First-principles data

wurtzite GaN with Sr on 25% of the cation sites and Ti on 25% of the cation sites, stress-free, one quasi-random Ga24Sr12Ti12N48 cell
functional: r²SCAN+rVV10
(Z*11 + Z*22)/2 of Ga, mean, with axis 3 along c: 2.83 e
mean Z*33 of Ga (3 ∥ c): 2.90 e
(Z*11 + Z*22)/2 of Sr, mean, with axis 3 along c: 2.38 e
mean Z*33 of Sr (3 ∥ c): 2.46 e
(Z*11 + Z*22)/2 of Ti, mean, with axis 3 along c: 3.53 e
mean Z*33 of Ti (3 ∥ c): 3.49 e

tetragonal P42/nmc Hf0.25Zr0.75O2 with Ga substituting 6.25% of the cation sites and charge-compensating vacancies on 1.56% of the O sites, fully relaxed Zr23Hf7Ga2O63 supercell, one special quasi-random structure
functional: r²SCAN+rVV10
average Z*_Born(Ga): 3.31 e
average Z*_Born(Zr): 5.37 e
average Z*_Born(Hf): 5.28 e
average Z*_Born(O): -2.65 e